DFT results

Calculations on a surface Si atom (bonded to 4 O, and to N of the adsorbate; 1.0 Å below the adsorbate-free surface's top heavy atom) beside intact adsorbed Sn(NMe2)4 on dehydrated amorphous SiO2 surface exposing strained silicon atoms and bearing 1.4 free OH groups per square nanometer (surface concentration Γ = 0.69 nm⁻²) with r2SCAN+rVV10 (remark: one small patch, and a learned potential made the glass; the surface is metastable, as it has a lower form) yield a minimum Si–O bond length of 1.67 Å, a longest Si–O bond of 1.78 Å and a distance from surface Si to the bonded N atom of the adsorbate of 1.90 Å.